crystal  symmetry  system  experiment  functional  result
Sc3ZnC  P63/m  -  -  DFT (LDA)  D(E) averaged from about 0.2 eV below to about 0.2 eV above EF 0.766 states/eV per atom
Ca2CdNSb  P4/mmm  on the lattice of Ca2ZnNSb  -  SCAN  D(E) averaged from about 0.2 eV below to about 0.2 eV above EF 0.054 states/eV per atom
Ti2AlN MAX phase  -  -1% biaxial strain in the (0001) plane  -  r²SCAN+D3(BJ)  D(E) averaged from about 0.2 eV below to about 0.2 eV above EF 0.441 states/eV per atom; strain energy per atom 3.079 meV/atom; average in-plane stress (tensile positive) -3.869 GPa
SrZr2Pt2  I4/mmm  -  -  DFT (r2SCAN)  D(E) averaged from about 0.2 eV below to about 0.2 eV above EF 0.511 states/eV per atom; ħω_p (directional average) 3.487 eV; ħω_p,ab 3.551 eV; intraband plasma energy for polarisation parallel to the c axis 3.354 eV; (ρλ)_avg over directions 19.22 10⁻¹⁶ Ω m²; (ρλ)_ab 19.34 10⁻¹⁶ Ω m²
HfTiMoPd  P4mm  -  -  DFT (r2SCAN)  D(E) averaged from about 0.2 eV below to about 0.2 eV above EF 0.623 states/eV per atom; ⟨vF⟩ 3.959 10⁵ m/s; ħω_p (directional average) 4.380 eV; ħω_p,ab 4.662 eV; intraband plasma energy for polarisation parallel to the c axis 3.750 eV; (ρλ)_avg over directions 12.76 10⁻¹⁶ Ω m²
InGa2B2Bi5  R3m  on the lattice of InGa2B2Sb5  -  WC  D(E) averaged from about 0.2 eV below to about 0.2 eV above EF 0.171 states/eV per atom
In4NSb3  P3m1  -  -  SG4  D(E) averaged from about 0.2 eV below to about 0.2 eV above EF 0.222 states/eV per atom
ReVS3Te  P3m1  -  -  DFT (LDA)  D(E) averaged from about 0.2 eV below to about 0.2 eV above EF 0.898 states/eV per atom; spin polarization near the Fermi level -16.92 %; maximum local spin moment 0.376 μB
Hf3TiRh2  P4mm  -2.25% biaxial strain in the (001) plane  -  LDA+SOC  D(E) averaged from about 0.2 eV below to about 0.2 eV above EF 0.666 states/eV per atom
AgCuAl  Fmmm  -  -  r²SCAN+rVV10  D(E) averaged from about 0.2 eV below to about 0.2 eV above EF 0.306 states/eV per atom
NiCu2In4  R-3m  on the lattice of NiAu2In4  -  MS1  D(E) averaged from about 0.2 eV below to about 0.2 eV above EF 0.452 states/eV per atom
Sr2AgMg  Amm2  on the lattice of Sr2AgZn  -  DFT (LDA)  D(E) averaged from about 0.2 eV below to about 0.2 eV above EF 0.661 states/eV per atom; ⟨vF⟩ 4.086 10⁵ m/s
PdNiGe  P4/nmm  +1% uniaxial strain along [110]  -  LDA (VWN)  D(E) averaged from about 0.2 eV below to about 0.2 eV above EF 0.172 states/eV per atom
YAuGe  P63mc  -  -  DFT-PBEsol  D(E) averaged from about 0.2 eV below to about 0.2 eV above EF 0.251 states/eV per atom
AlNi  R-3m  -  -  TM  D(E) averaged from about 0.2 eV below to about 0.2 eV above EF 0.411 states/eV per atom; ⟨vF⟩ 6.138 10⁵ m/s
TiTa2Mo  P4/mmm  -  -  N12  D(E) averaged from about 0.2 eV below to about 0.2 eV above EF 1.390 states/eV per atom; ⟨vF⟩ 3.813 10⁵ m/s; stiffness matrix element C11 304.9 GPa; stiffness matrix element C12 136.4 GPa; stiffness matrix element C13 131.2 GPa; stiffness matrix element C33 265.4 GPa
Mn5Ni  P-62m  -  -  DFT (LDA)  D(E) averaged from about 0.2 eV below to about 0.2 eV above EF 1.279 states/eV per atom
Mo2GeSi3  C2  -  -  optB88-vdW  D(E) averaged from about 0.2 eV below to about 0.2 eV above EF 0.263 states/eV per atom
Ca2ZnNi2  Immm  +1.6% biaxial strain in the (100) plane, other dimensions held  -  HSEsol  D(E) averaged from about 0.2 eV below to about 0.2 eV above EF 0.379 states/eV per atom; strain energy per atom 3.640 meV/atom; average in-plane stress (tensile positive) 1.932 GPa
CoPt3  C2/m  -  CoPt3 (Cu3Au type, Pm-3m): ordered moment 1.64 μB (for Co, atomically ordered)  DFT (LDA)  D(E) averaged from about 0.2 eV below to about 0.2 eV above EF 1.267 states/eV per atom; ⟨vF⟩ 3.177 10⁵ m/s; spin polarization near the Fermi level -28.45 %; maximum local spin moment 1.937 μB
eta-Ti3N2  -  -  -  r²SCAN+rVV10  D(E) averaged from about 0.2 eV below to about 0.2 eV above EF 0.618 states/eV per atom
LaRh2Si2N  I4/mmm  +4.5% biaxial strain in the (100) plane  -  DFT (r2SCAN)  D(E) averaged from about 0.2 eV below to about 0.2 eV above EF 0.417 states/eV per atom; strain energy per atom 52.53 meV/atom; average in-plane stress (tensile positive) 11.00 GPa
TiNbN2  I41/amd  -  -  DFT (LDA)  D(E) averaged from about 0.2 eV below to about 0.2 eV above EF 0.454 states/eV per atom
Ca3In2Al  Cmmm  on the lattice of Ca3In2Sn  -  DFT-PBEsol  D(E) averaged from about 0.2 eV below to about 0.2 eV above EF 0.455 states/eV per atom; ħω_p (directional average) 5.892 eV; (ρλ)_avg over directions 12.65 10⁻¹⁶ Ω m²
Sn2Si3C3  Pm  +1% biaxial strain in the (100) plane, other dimensions held  -  v2-sregTM  D(E) averaged from about 0.2 eV below to about 0.2 eV above EF 0.187 states/eV per atom
HfWIn4  F-43m  -  -  DFT (r2SCAN)  D(E) averaged from about 0.2 eV below to about 0.2 eV above EF 0.781 states/eV per atom
TiPS  P4/nmm  on the lattice of ZrPS  -  DFT (LDA)  D(E) averaged from about 0.2 eV below to about 0.2 eV above EF 0.511 states/eV per atom
IrIn6  P4/mmm  -1.5% biaxial strain in the (110) plane  -  DFT (r2SCAN)  D(E) averaged from about 0.2 eV below to about 0.2 eV above EF 0.442 states/eV per atom; strain energy per atom 0.385 meV/atom; average in-plane stress (tensile positive) -0.607 GPa
Co4PtAl5  P4/mmm  +3.38% shear strain between [110] and [001]  -  DFT (r2SCAN)  D(E) averaged from about 0.2 eV below to about 0.2 eV above EF 0.287 states/eV per atom; strain energy per atom 5.487 meV/atom; shear stress σs 4.446 GPa
Ti4Mn  I4/m  -  -  HSE03  D(E) averaged from about 0.2 eV below to about 0.2 eV above EF 0.878 states/eV per atom
BaYZn4  Immm  -  -  DFT-PBEsol  D(E) averaged from about 0.2 eV below to about 0.2 eV above EF 0.822 states/eV per atom
CaIr2SiSn  I4mm  -  -  hybrid DFT (HSE06)  D(E) averaged from about 0.2 eV below to about 0.2 eV above EF 0.223 states/eV per atom; VRH shear modulus G 73.46 GPa; Hill-averaged Young's modulus 183.8 GPa; stiffness matrix element C11 243.1 GPa; stiffness matrix element C12 89.80 GPa; stiffness matrix element C13 73.15 GPa